Computed values

| compound | system | theory | remark | area-normalised count of contacts from film zirconium to electrode aluminum [per nm²] | shortest Zr(film)–Al(electrode) distance [Å] | average Zr(film)–Al(electrode) contact distance [Å] | area-normalised count of contacts from film hafnium to electrode aluminum [per nm²] | shortest Hf(film)–Al(electrode) distance [Å] | average Hf(film)–Al(electrode) contact distance [Å] |
|---|---|---|---|---|---|---|---|---|---|
| ferroelectric orthorhombic (Pca2_1) Hf0.5Zr0.5O2(001) sandwiched between RuAl(110) electrodes under short-circuit conditions | 8 cation planes thick, ordered alloy, CsCl-type RuAl strained to fit the film, abrupt single-domain model, polarization counted from cubic fluorite, with 1/2 O removed and 1/2 N added for each outermost cation at its top interface, polarized away from the top interface, at the interface that the polarization points away from | r2SCAN+rVV10 | not checked against measurements | 2.5 | 2.89 | 2.98 | 5.0 | 3.01 | 3.22 |